DFT-r2SCAN gives the Ti-Cu-Zn compound TiCuZn2 in P4/mmm a modulus of rigidity of 62.1 GPa, a Young's modulus of 160 GPa, a Poisson's ratio (μ) of 0.28, a density of 7.23 g/cc, an incompressibility K of 124 GPa and a universal anisotropy index A^U of 1.6.

DFT-r2SCAN predicts that Ag3AuZn4 in I4/mmm has a modulus of rigidity of 23.0 GPa, a Young's modulus of 64.5 GPa, a Poisson's ratio (μ) of 0.40, a density of 10.4 g/cc, an incompressibility K of 110 GPa and a universal anisotropy index A^U of 22.

DFT-r2SCAN gives rhodium indium arsenide (Rh4InAs3) in Imm2 a modulus of rigidity of 65.1 GPa, a Young's modulus of 173 GPa, a Poisson's ratio (μ) of 0.33, a density of 9.50 g/cc, an incompressibility K of 170 GPa and a universal anisotropy index A^U of 0.28.

r²SCAN+rVV10 gives sodium tin nitride (NaSnN) in P6_3mc a modulus of rigidity of 38.4 GPa, a Young's modulus of 95.6 GPa, a Poisson's ratio (μ) of 0.24, a density of 5.01 g/cc, an incompressibility K of 58.7 GPa and a universal anisotropy index A^U of 2.1.

DFT-r2SCAN predicts that Ca2HgPb in Fm-3m has a modulus of rigidity of 29.6 GPa, a Young's modulus of 70.6 GPa, a Poisson's ratio (μ) of 0.19, a density of 7.11 g/cc, an incompressibility K of 38.3 GPa and a universal anisotropy index A^U of 0.02.

DFT-r2SCAN gives the Gd-Cu-Al compound GdCuAl in P-62m a modulus of rigidity of 48.0 GPa, a Young's modulus of 121 GPa, a Poisson's ratio (μ) of 0.26, a density of 7.11 g/cc, an incompressibility K of 84.9 GPa and a universal anisotropy index A^U of 0.70.

DFT-r2SCAN predicts that the Y-In-Al compound Y3In2Al in P4/mmm has a modulus of rigidity of 27.6 GPa, a Young's modulus of 72.3 GPa, a Poisson's ratio (μ) of 0.31, a density of 5.70 g/cc, an incompressibility K of 63.6 GPa and a universal anisotropy index A^U of 5.0.

DFT-r2SCAN gives titanium in P6_3/mmc a modulus of rigidity of 43.4 GPa, a Young's modulus of 115 GPa, a Poisson's ratio (μ) of 0.32, a density of 4.56 g/cc, an incompressibility K of 108 GPa and a universal anisotropy index A^U of 0.35. As measured, Ti (hcp, P63/mmc) has a Young's modulus of 117 GPa, a Poisson's ratio of 0.34 and a bulk modulus of 107 GPa (polycrystal). As measured, Ti (phase not stated) has a density of 4510 kg/m³, or 4.51 g/cm³ (100 K). As measured, Ti (α, P63/mmc) has a shear modulus of 45.6 GPa.

DFT-r2SCAN gives Bi3MgZn2O8 in P-1 a modulus of rigidity of 36.5 GPa, a Young's modulus of 94.6 GPa, a Poisson's ratio (μ) of 0.29, a density of 7.42 g/cc, an incompressibility K of 67.9 GPa and a universal anisotropy index A^U of 1.4.

r²SCAN+rVV10 gives La4PtPS2 in P2/m a modulus of rigidity of 31.3 GPa, a Young's modulus of 83.0 GPa, a Poisson's ratio (μ) of 0.32, a density of 6.62 g/cc, an incompressibility K of 78.6 GPa and a universal anisotropy index A^U of 0.34.

DFT-r2SCAN predicts that lanthanum manganese silicide (LaMn3Si2) in C2/m has a modulus of rigidity of 56.0 GPa, a Young's modulus of 136 GPa, a Poisson's ratio (μ) of 0.22, a density of 5.52 g/cc, an incompressibility K of 79.9 GPa and a universal anisotropy index A^U of 0.39.

DFT-r2SCAN gives the Co-Cu-Ga compound Co4CuGa5 in P4/mmm a modulus of rigidity of 74.9 GPa, a Young's modulus of 196 GPa, a Poisson's ratio (μ) of 0.31, a density of 9.00 g/cc, an incompressibility K of 169 GPa and a universal anisotropy index A^U of 0.87.

r²SCAN+U gives SrFe2(PO4)2 in P21/c a modulus of rigidity of 44.8 GPa, a Young's modulus of 114 GPa, a Poisson's ratio (μ) of 0.27, a density of 4.03 g/cc, an incompressibility K of 82.2 GPa and a universal anisotropy index A^U of 0.22.

DFT-r2SCAN predicts that half-Heusler MgPtSn has a modulus of rigidity of 36.4 GPa, a Young's modulus of 97.7 GPa, a Poisson's ratio (μ) of 0.34, a density of 8.99 g/cc, an incompressibility K of 103 GPa and a universal anisotropy index A^U of 0.01.

DFT-r2SCAN gives CoIrCuSi in F-43m a modulus of rigidity of 77.1 GPa, a Young's modulus of 208 GPa, a Poisson's ratio (μ) of 0.35, a density of 11.9 g/cc, an incompressibility K of 228 GPa and a universal anisotropy index A^U of 0.71.

DFT-r2SCAN gives barite-type potassium perchlorate a modulus of rigidity of 9.7 GPa, a Young's modulus of 25.3 GPa, a Poisson's ratio (μ) of 0.30, a density of 2.57 g/cc, an incompressibility K of 21.6 GPa and a universal anisotropy index A^U of 0.71. As measured, it has a density of 2.5 g/cm³ and a bulk modulus of 19.3 GPa.

DFT-r2SCAN gives BiPd2Se3 in P-3m1 a modulus of rigidity of 19.7 GPa, a Young's modulus of 53.0 GPa, a Poisson's ratio (μ) of 0.35, a density of 8.16 g/cc, an incompressibility K of 57.5 GPa and a universal anisotropy index A^U of 1.0.

DFT-r2SCAN gives thallium dihydrogen phosphite in Pna2_1 a modulus of rigidity of 7.6 GPa, a Young's modulus of 19.1 GPa, a Poisson's ratio (μ) of 0.25, a density of 4.69 g/cc, an incompressibility K of 12.6 GPa and a universal anisotropy index A^U of 0.45.

DFT-r2SCAN predicts that calcium palladium phosphide (CaPd5P) in P4/mmm has a modulus of rigidity of 49.1 GPa, a Young's modulus of 131 GPa, a Poisson's ratio (μ) of 0.34, a density of 8.89 g/cc, an incompressibility K of 135 GPa and a universal anisotropy index A^U of 1.0.

DFT-r2SCAN gives AuScSnSeS2 in Cmcm a modulus of rigidity of 23.6 GPa, a Young's modulus of 61.3 GPa, a Poisson's ratio (μ) of 0.30, a density of 5.98 g/cc, an incompressibility K of 47.2 GPa and a universal anisotropy index A^U of 2.2.

DFT-r2SCAN predicts that palladium platinum silicide (Pd6PtSi) in R-3 has a modulus of rigidity of 33.1 GPa, a Young's modulus of 93.2 GPa, a Poisson's ratio (μ) of 0.41, a density of 11.8 g/cc, an incompressibility K of 172 GPa and a universal anisotropy index A^U of 0.98.

DFT-r2SCAN predicts that the Ti-Ga compound Ti2Ga5 in P4/mbm has a modulus of rigidity of 71.8 GPa, a Young's modulus of 175 GPa, a Poisson's ratio (μ) of 0.22, a density of 6.41 g/cc, an incompressibility K of 104 GPa and a universal anisotropy index A^U of 0.16.

DFT-r2SCAN predicts that Fe3Ni3Pt2 in Pmmm has a modulus of rigidity of 97.3 GPa, a Young's modulus of 253 GPa, a Poisson's ratio (μ) of 0.30, a density of 12.2 g/cc, an incompressibility K of 209 GPa and a universal anisotropy index A^U of 0.75.

r²SCAN+U+rVV10 predicts that vanadium(II) bromide in P-3m1 has a modulus of rigidity of 13.3 GPa, a Young's modulus of 33.5 GPa, a Poisson's ratio (μ) of 0.26, a density of 4.56 g/cc, an incompressibility K of 20.8 GPa and a universal anisotropy index A^U of 2.6. In the lab, VBr2 (P-3m1) shows a density of 4.58 g/cm³ (298 K) and a bulk modulus of 23.9 GPa.